We ran DFT (r2SCAN) on EuPt<sub>5</sub>H<sub>3</sub> in No. 183 (remark: the magnetic order is undecided) and found that its magnetic moment per atom is 0.00 μB per atom.
When Cs<sub>3</sub>SrTlPb<sub>3</sub> in No. 12 is calculated with hybrid DFT (HSE06), the calculated E<sub>g</sub>^dir is 0.93 eV.
We ran r2SCAN+U+rVV10 on tungsten(IV) chloride in No. 2 (remark: the magnetic order is undecided) and found that its saturation magnetization is 0.19 T and its energetic preference for ferromagnetism over the lowest-lying alternative ordering is 0.0 meV per magnetic atom.
When BiZnO<sub>2</sub>Br in No. 99 is calculated with hybrid DFT (HSE06), the calculated E<sub>gap</sub> is 3.25 eV.
When Na3AlP2 in Ibam is calculated with r2SCANh, the enthalpy of formation is -0.67 eV atom⁻¹.
When Cu<sub>2</sub>TcOCl<sub>4</sub> in No. 83 is calculated with r2SCAN+rVV10, the mean atomic volume is 23.2 Å³ per atom.
We ran r2SCAN+rVV10 on ReO2Cl2 in C2/m and found that its shear modulus μ is 21 GPa and its elastic modulus (E) is 53 GPa.
When Ni<sub>2</sub>Pt<sub>3</sub>O<sub>8</sub> in No. 166 is calculated with DFT (r2SCAN), the mean atomic volume is 11.9 Å³ per atom.
We ran r2SCAN+rVV10 on Li<sub>3</sub>AlS<sub>3</sub> in No. 5 and found that its enthalpy of formation is -1.45 eV atom⁻¹.
When Ba2PdI4 in P4/mmm is calculated with hybrid DFT (HSE06), the calculated E<sub>gap</sub> is 0.00 eV.
We ran DFT (r2SCAN) on Sc<sub>3</sub>Pt<sub>2</sub>AuIn<sub>3</sub> in No. 189 and found that its mean atomic volume is 19.6 Å³ per atom.
When D019 MoCo<sub>3</sub> in No. 194 is calculated with DFT (r2SCAN), the density is 9.82 g cm⁻³, the energy relative to competing phases is 102 meV/atom, the atomization energy per atom is 4.85 eV atom⁻¹ and the D(E<sub>F</sub>) is 0.69 per eV per atom.
When NpCoC<sub>2</sub> in No. 38 is calculated with DFT (r2SCAN) (remark: the magnetic order is undecided), the magnetic moment per atom is 0.00 μB per atom.
We ran DFT (r2SCAN) on Gd<sub>2</sub>Ir<sub>3</sub>Ga in No. 166 and found that its mean atomic volume is 18.0 Å³ per atom.
When GdTi<sub>3</sub>Te<sub>6</sub> in No. 148 is calculated with r2SCAN+rVV10, the magnetic moment per atom is 1.00 μB per atom.
We ran DFT-PBE on LaCoNi<sub>3</sub>B<sub>4</sub> in No. 2 and found that its magnetic moment per atom is 0.00 μB per atom.